First-principles data

At the HSE06 ΔSCF on r²SCAN geometries level, the O-Y pair (O_i–Y_Al) in corundum (Al2O3) (charge 0, atom: O with 1 O at 1.43 Å, 1 Al at 1.72 Å and 1 Y at 2.36 Å, part of the defect) (remark: such values missed their lab check) shows a ΔEB(O 1s) relative to the perfect crystal of 1.38 eV.